Ir1 Pt1 Si2 (space group P21/m), -2.4% biaxial strain in the (001) plane / DFT (PBE) / calculated band gap 0.0 eV